DFT results

[vdW-DF2] Sc₈Te(101̄0) [P6̄2m], 21.7 Å film (remark: doubtful: it includes the strain energy of another functional's geometry): specific surface energy = 1.24 J/m^2
[hybrid DFT (HSE06)] AuAg₂In(112̄0) [P3̄m1], 9.1 Å film (remark: doubtful: it includes the strain energy of another functional's geometry): specific surface energy = 0.59 J/m^2
[DFT (r2SCAN)] Cs₂TlCl₅(100) [I4mm], 11.6 Å film: specific surface energy = 0.11 J/m^2
[DFT-PBEsol] Hf₈Al(001) [I4/mmm], 4.3 Å film: specific surface energy = 1.71 J/m^2
[DFT-PBEsol] Pt₂PdNi₃(112̄0) [P3m1], 5.3 Å film: specific surface energy = 2.30 J/m^2
[DFT (r2SCAN)] Ti₂NiZn₅(100) [I4/mmm], 7.7 Å film (remark: doubtful): specific surface energy = 1.49 J/m^2
[DFT-PBEsol] CoTi₂Ge₂(100) [P4/mbm], 9.1 Å film: specific surface energy = 2.02 J/m^2
[HSEsol] MnP-type FeAs [Pnma], (001) surface, 11.8 Å film (remark: not the ground state; doubtful: it includes the strain energy of another functional's geometry): specific surface energy = 0.77 J/m^2
[PET-OMat-S (machine-learned potential)] Co₂Ni(110) [I4/mmm], 6.9 Å film: specific surface energy = 2.53 J/m^2
[hybrid DFT (HSE06)] YAgSnTe3 [P21/m], (100) surface, 8.5 Å film: specific surface energy = 0.32 J/m^2
[DFT-PBEsol] TiBi₂(101) [I4/mcm], 11.2 Å film: specific surface energy = 0.83 J/m^2
[DFT (r2SCAN)] CoNi(001) [C2/m], 15.1 Å film (remark: doubtful: it includes the strain energy of another functional's geometry): specific surface energy = 2.42 J/m^2
[PET-OMat-S (machine-learned potential)] BaPd₂Ga(101̄0) [P6₃/mmc], 3.8 Å film: specific surface energy = 0.97 J/m^2
[DFT-PBEsol] Sc5IrNi4 [P4/mmm], (110) surface, 8.8 Å film: specific surface energy = 1.54 J/m^2
[r²SCAN-L] Ti2MnIn [P4/mmm], (110) surface, 8.5 Å film (remark: doubtful: it includes the strain energy of another functional's geometry): specific surface energy = 1.67 J/m^2
[HISS] TiPt₄(001) [Imma], 14.0 Å film (remark: doubtful: it includes the strain energy of another functional's geometry): specific surface energy = 1.99 J/m^2